Cs2AuMnBr6 [I4/mmm], (100) surface, 3.9 Å film by DFT (r2SCAN) -> E$_{vac}$ − E$_{CBM}$ 5.2 eV
TiNb2WAl12 [Cmm2], neutral Nb vacancy (site 1 of 2), 48-atom cell by hybrid DFT (HSE06) -> DOS within ~0.4 eV of E$_F$ 0.178 states/eV per atom
AuCu4 [Immm], neutral Au-on-Cu antisite (next to 1 Au and 11 Cu), 35-atom cell, Cu-rich by r2SCAN+SOC (remark: doubtful: it includes the strain energy of another functional's geometry) -> formation energy E$_f$ -0.1 eV
RuCu3Al6 [P3m1], Cd substituting for Al (site 1 of 6), 1 in 18 by DFT (r2SCAN) -> substitution energy E$_{sub}$ 0.9 eV
CrFe2Ni9 [P4/mmm] by DFT (PBEsol) -> DOS within ~0.4 eV of E$_F$ 1.023 states/eV per atom, spin polarization around the Fermi energy -11.93 %, largest local spin magnetic moment μ$_{spin}$ 2.942 μB
NiV2S4 [P-1] by HISS -> DOS within ~0.4 eV of E$_F$ 0.173 states/eV per atom
Mg4PdBi, (001) film, about 10 Å thick (on the ordered crystal's own axes), with Zn for the outermost Mg by DFT (r2SCAN) -> work function Φ 3.9 eV
BaCoSi$_2$ [Pmmn], (100)-oriented surface, t$_{film}$ = 3.9 Å by vdW-DF3-opt1 (remark: doubtful: it includes the strain energy of another functional's geometry) -> surface formation energy 1.2 J m-2
Ag4Al5 [I4/mmm], (100) surface, 12.8 Å film by DFT (PBEsol) -> work function Φ 4.2 eV
Cu2ZnGeTe4 [I-42m], Hg substituting for Cu, 1 in 8 by DFT (LDA) (remark: doubtful: it includes the strain energy of another functional's geometry) -> substitution energy E$_{sub}$ 0.4 eV
MgZnS$_2$ [Pnma], (010)-oriented surface, t$_{film}$ = 3.7 Å by r2SCAN+D3(BJ)-ATM (remark: doubtful: it includes the strain energy of another functional's geometry) -> surface formation energy 0.6 J m-2
Ta$_6$RhNi [Pm-3] by PET-OMat-S (machine-learned potential) -> B$_0$ 198 GPa
Sr4O3F2 [C2/m], (010) surface, 5.4 Å film by DFT (LDA) -> E$_{vac}$ − E$_{CBM}$ 1.3 eV
La2Pt3NiIn2 [P3m1], (11-20) surface, 11.4 Å film by hybrid DFT (HSE06) -> DOS within ~0.2 eV of E$_F$ 0.382 states/eV per atom
PdSi$_{15}$O$_{32}$ [P1] by MGGAC -> largest local spin magnetic moment μ$_{spin}$ 0.935 μB
Zr2CoGa3 [P63/mmc], (10-10) surface, 9.0 Å film by DFT (r2SCAN) -> work function Φ 3.7 eV